Crystal	Theory	Remark	Electron barrier from InGaP2 into ZrO2 [eV]	Hole barrier from InGaP2 into ZrO2 [eV]
a-ZrO2 gate dielectric on InGaP2	r²SCAN with hybrid band edges	a learned potential made the glass; this method failed its lab check	1.268	2.438